Compound, Space group, Case, Theory, Remark, Total spin-up minus spin-down population of the Ga atoms [electrons], Total spin-up minus spin-down population of the In atoms [electrons], Total spin-up minus spin-down population of the O atoms [electrons], Total spin-up minus spin-down population of the Zn atoms [electrons]
InGaZnO₄, "P2/m, monoclinic", "Zn vacancy (V_Zn), row-ordered Ga/Zn, q = +1, S = 1/2, approximately C1 symmetry", HSE06 hybrid DFT, the state is in doubt, 0.00, 0.01, 0.98, 0.01